Computed values

According to DFT-r2SCAN, Pt2CaGe2(201) [P4/nmm, #129] has an E_vac − EF of 3.88 eV. At the DFT-r2SCAN level, Cu2Hf(11-22) [P6/mmm, #191] shows an E_vac − EF of 3.97 eV. According to DFT-r2SCAN, ordered Cu2Te0.5Se2.5(100) [Pmmn, #59] has an E_vac − EF of 5.31 eV. At the DFT-r2SCAN level, InGd3Si(221) [Cmmm, #65] shows an E_vac − EF of 3.57 eV. At the r2SCAN+rVV10 level, Zr2Y3Sb3(10-11) [P6_3/mcm, #193] shows an E_vac − EF of 3.27 eV. At the DFT-r2SCAN level, the (10-2) surface of FeRh6Al3 [P21/m] shows an E_vac − EF of 4.82 eV. At the DFT-r2SCAN level, Ru2ThB2(011) [Fddd, #70] shows an E_vac − EF of 2.95 eV. At the DFT-r2SCAN level, InAcSr(10-13) [P6_3/mmc, #194] shows an E_vac − EF of 2.80 eV. At the r2SCAN+rVV10 level, BiInK2(110) [Pbcm, #57] shows an E_vac − EF of 2.36 eV. According to DFT-r2SCAN, the (100) surface of Gd2Pd2Cd [P4/mbm] has an E_vac − EF of 3.65 eV. According to DFT-r2SCAN, the (112) surface of Fe2Ni5Ga [P4/mmm] has an E_vac − EF of 4.86 eV. At the DFT-r2SCAN level, AlZn2Sc2(041) [Cmmm, #65] shows an E_vac − EF of 3.73 eV. According to DFT-r2SCAN, Au2NdGe2(102) [I4/mmm, #139] has an E_vac − EF of 4.03 eV. At the DFT-r2SCAN level, TlDy(111) [Pm-3m, #221] shows an E_vac − EF of 3.66 eV. At the DFT-PBEsol level, VScGe(001) [I4/mmm, #139] shows an E_vac − EF of 2.96 eV. According to DFT-r2SCAN, ZnRh3Sm2(0001) [R-3m, #166] has an E_vac − EF of 2.88 eV.